formula	space group	functional	energy of mixing from Ag2ZnSiSe4 and Ag2ZnSiS4 in the I-4 structure [meV/atom]
triclinic Ag2ZnSiSeS3	No. 1	DFT (LDA)	3.615